triclinic Au3 Ge1 Sb1(010) slab (P-1), 6.2 Å slab; HSE06 (remark: doubtful: it includes the strain energy of another functional's geometry); surface energy per unit area 0.40 J/m2
rhombohedral Ca1 Cu1 Pd1 Zn1(11-20) slab (R3m), 8.5 Å slab; PET-OMat-S (machine-learned potential); surface energy per unit area 0.90 J/m2